DFT results

The reaction C5H9O2* + H2 → tBuCOOH + H* at a full inhibitor layer of pivalic acid (bound by tBuCOOH + OH* → C5H9O2* + H2O; 2.8 per nm²) on OH-terminated amorphous SiO2 (4.1 OH nm⁻²) (1.45 nm² cell, gas at 10 Pa) was studied in transition-state theory on rev-vdW-DF2//r2SCAN+rVV10 (remark: r2SCAN+rVV10 missed its lab check on layers' densities and losses; one patch of a glass that a learned potential made; the loss may only thin the layer; the slab has a lower form), where its base-10 logarithm of the per-site net rate in s⁻¹ at 150 °C, assuming no competing reactions equals -18.8, its base-10 logarithm of the per-site net rate in s⁻¹ at 250 °C, assuming no competing reactions equals -14.8, its base-10 logarithm of the per-site net rate in s⁻¹ at 350 °C, assuming no competing reactions equals -12.1 and its base-10 logarithm of the per-site net rate in s⁻¹ at 450 °C, assuming no competing reactions equals -10.1.